With r2SCAN+rVV10, we obtain for ScSeCl (001) in #59 a valence band maximum below the vacuum level of 6.34 eV.